DFT results

[r2SCAN+rVV10] one Se atom on free-standing monolayer h-BN with a 21.8° tilt grain boundary of pentagons and heptagons containing B–B bonds, transition state for passage through the defect, whose two faces differ after relaxation, one taken as the upper (remark: bonds of the sheet break open; within the noise): harmonic wavenumber of the guest with the sheet held still (3rd highest mode, negative if imaginary) = -85 cm-1